Calculated properties

Compound & Space group & Functional & Formation energy from the elements [eV atom⁻¹] \\
\hline
Cu$_2$ZnGeTe$_3$S & #8 & HSE06+D3 & -0.28 \\
Ca3Zn2P4 & C2/m & DFT-r2SCAN & -1.02 \\
Ba$_2$HfO$_4$ & #139 & r2SCAN+rVV10 & -3.49 \\
Cr$_7$RhN$_{16}$ & #187 & DFT-r2SCAN & -0.17 \\
Sr$_4$PdCu$_3$ & #25 & DFT-r2SCAN & -0.20 \\
Sc$_2$GeS & #166 & DFT-r2SCAN & -1.52 \\
Ti$_8$Pb & #139 & DFT-r2SCAN & -0.04 \\
LaAu$_3$Si$_2$ & #63 & r2SCAN+rVV10 & -0.60 \\